First-principles data

With r2SCAN+D3(BJ)-ATM, we obtain for Mg2CdZnS4 (Cm) (remark: doubtful: it includes the strain energy of another functional's geometry) an E_form of -1.31 eV/atom.

With PET-MAD-S 1.6 (machine-learned potential), we obtain for rhombohedral Sc2InSe (R-3m, No. 166) (remark: without LO-TO splitting) a highest Γ-point phonon frequency of 259 cm⁻¹.

With BEEF-vdW, we obtain for tetragonal TaGeSi (I4mm, No. 107) an E_form of -0.22 eV/atom.

Calculations on orthorhombic B3As2Sb (Imm2, No. 44) (+3% uniaxial strain along [010]) with MACE-MPA-0 (machine-learned potential) yield an E_strained − E_unstrained of 7.136 meV per atom and a σ_uniaxial (tensile > 0) of 4.975 GPa.

With DFT-PBEsol, we obtain for tetragonal Hf3NbC2N2 (P4/mmm, No. 123) a volume of 11.5 A^3/atom.

With MACE-MPA-0 (machine-learned potential), we obtain for tetragonal Y3Fe2Zn (P4/mmm, No. 123) (remark: doubtful: it relaxed to a cell whose proportions differ from the given one's by over 8%) a volume of 21.1 A^3/atom.

With TASK, we obtain for rhombohedral TeSO6 (R-3, No. 148) (on the lattice of TeSeO6) a calculated min. direct gap of 1.518 eV.

With SCAN+rVV10, we obtain for hexagonal La2AgCd3 (P-6m2, No. 187) a calculated E_gap of 0.00 eV.

Calculations on ScIrCoIn (F-43m) with optB86b-vdW yield a lowest q = 0 optical phonon frequency ν_opt (minus sign if imaginary) of 156.8 cm⁻¹.

With DFT-r2SCAN, we obtain for tetragonal Pt2CuAu (I4/mmm, No. 139) (on the lattice of Pt2CuZn) an e-ph resistivity at 300 K (I ∥ ab) of 9.427 micro-ohm cm, a phonon-limited resistivity along the c axis at 300 K of 7.412 micro-ohm cm, a λ_ep of 0.325 and a mean free path of electrons at 300 K of 11.80 nm.

Calculations on monoclinic Zn6Se5O (Pm, No. 6) with AM05 yield a CBM effective mass of 0.08 m0.

Calculations on monoclinic SrCdIn (C2/m, No. 12) with DFT-PBEsol yield a bulk resistivity at room temperature of 31.5 micro-ohm cm.

Calculations on A15 V3Al with DFT-r2SCAN (remark: doubtful; without LO-TO splitting) yield a highest Γ-point phonon frequency of 360 cm⁻¹.

With DFT-r2SCAN, we obtain for H2AlCoO4 (Cm) (remark: doubtful: it includes the strain energy of another functional's geometry) a mixing enthalpy with respect to Cmc21 HCoO2 and Cmc21 HAlO2 of 0.118 meV per atom.

Calculations on trigonal Zr3Se4Te2 (P-3m1, No. 164) with rVV10 yield an elastic stiffness constant C33 of 42.37 GPa, an elastic stiffness constant C44 of 11.28 GPa and a Poisson's ratio ν_H in the Hill approximation of 0.246.

Calculations on rhombohedral Hf3Se5Te (R3, No. 146) with DFT (LDA) yield a calculated E_gap of 0.15 eV.

With DFT-PBEsol, we obtain for rhombohedral Y2In2GaN5 (R-3m, No. 166) (-2.25% biaxial strain in the (10-10) plane, other dimensions held) (remark: without LO-TO splitting) a highest Γ-point phonon frequency of 610 cm⁻¹.

With PET-OMat-S (machine-learned potential), we obtain for cubic TaNiGa (F-43m, No. 216) a bulk modulus B_0 of 162 GPa.

Calculations on rhombohedral Na3WO3F3 (R3, No. 146) (+2.4% uniaxial strain along [0001]) with DFT-PBEsol (remark: without LO-TO splitting) yield a highest Γ-point phonon frequency of 912 cm⁻¹.

With SCAN, we obtain for tetragonal Mn2CoGa (P4mm, No. 99) a density of states within about 0.2 eV of the Fermi energy of 0.539 states/eV per atom, an average v_F of 3.345 10⁵ m/s, a spin polarization near E_F of -13.82 % and a maximum site-projected spin moment of 3.258 Bohr magnetons.

Calculations on monoclinic ordered ZnSe0.25S0.5Te0.25 (Cm, No. 8) with DFT-HSE06 yield a volume of 22.9 A^3/atom.

With DFT-r2SCAN, we obtain for monoclinic ordered Mg0.25Hg0.75S0.25Se0.5Te0.25 (Cm, No. 8) (-2.4% biaxial strain in the (100) plane) a lowest q = 0 optical phonon frequency ν_opt (minus sign if imaginary) of 17.74 cm⁻¹.

With DFT-PBEsol, we obtain for tetragonal Sr2Sc (I4/mmm, No. 139) a volume of 39.3 A^3/atom.

Calculations on Pb2GeSe2Te (P3m1) with DFT-PBEsol yield an E_form of -0.37 eV/atom.

With DFT-r2SCAN, we obtain for monoclinic Ba3Sc2ZrS7O2 (C2/m, No. 12) a density of states within about 0.4 eV of the Fermi energy of 0.479 states/eV per atom and a maximum phonon frequency at Γ (simulation cell) of 697.8 cm⁻¹.

Calculations on tetragonal CaLa2Ga3 (P4/mmm, No. 123) (+2.4% uniaxial strain along [001]) with sX-LDA yield a density of states within about 0.2 eV of the Fermi energy of 0.703 states/eV per atom.

Calculations on monoclinic NaTaOCl4 (C2, No. 5) with HSE06+D3(BJ) yield a lowest q = 0 optical phonon frequency ν_opt (minus sign if imaginary) of 19.64 cm⁻¹.

With PET-OMat-S (machine-learned potential), we obtain for rhombohedral In4Al3As2Bi5 (R3m, No. 160) (remark: without LO-TO splitting) a highest Γ-point phonon frequency of 323 cm⁻¹.

Calculations on tetragonal TaZnSi2 (P4/mmm, No. 123) (on the lattice of TaZnAl2) with DFT-r2SCAN yield a ρλ along the c-axis of 6.458 10⁻¹⁶ Ω m².

With DFT-r2SCAN, we obtain for cubic LaYPdZn (F-43m, No. 216) a calculated E_gap of 0.00 eV.

Calculations on ScTiRe4 (F-43m) with LDA (VWN) yield a calculated E_gap of 0.00 eV.

With N12-SX, we obtain for monoclinic RuPSe (P21/c, No. 14) (at 9 GPa) a calculated min. direct gap of 1.673 eV.